DFT results

- GeBi2As2I2 (R-3m): vdW-DF-cx (remark: doubtful: the gap is so narrow that the bands may be inverted) mean electron effective mass 0.13 electron masses
- K6ZnSe4 (P63mc), pressurized to 1.5 GPa: DFT (r2SCAN) mean electron effective mass 0.34 electron masses
- PbTiBr6, sheet, +3.2% uniaxial strain along a shortest lattice vector: GLLB-SC (remark: doubtful) mean electron effective mass 3.21 electron masses
- Cd2Zn2Se2TeS (P3): AM05 mean electron effective mass 0.10 electron masses
- SnSiO4 (I41md): DFT (PBEsol) mean electron effective mass 0.28 electron masses
- YScB2O6 (R-3): DFT (r2SCAN) mean electron effective mass 1.70 electron masses
- Ga4PAs3 (P3m1), pressurized to 1.5 GPa: TASK mean electron effective mass 0.18 electron masses [measured: GaP0.25As0.75 (alloy, F-43m): electron mass = 0.15 m_e (5.7e+18 carriers per cm³, 300 K, n-type, reflectivity and Faraday rotation)]
- ZrSn3C4 (P-43m), +1.5% uniaxial strain parallel to [001]: RPBE mean electron effective mass 0.39 electron masses
- Zn2InAl3O8 (Cm): PBE+D3(BJ) mean electron effective mass 0.28 electron masses
- Ga2AlN3 (Cm), +3% [100] uniaxial strain, lateral dimensions fixed: DFT (PBEsol) mean electron effective mass 0.20 electron masses
- In2GaAlS6 (R3): DFT (PBE) mean electron effective mass 0.11 electron masses
- NaLaTi2O6 (sodium lanthanum titanate) (P4/mmm): DFT (LDA) (remark: doubtful) mean electron effective mass 0.58 electron masses